When a sheet of HgGaTeI (P3m1) (3 layers) is calculated with rVV10 (remark: doubtful: the gap is so narrow that the bands may be crossed or inverted), the calculated lowest direct bandgap is 0.228 eV.
We ran GGA-PBEsol on orthorhombic Rb2RhCo2S4 (Fmmm) and found that its average electron effective mass is 1.56 m₀.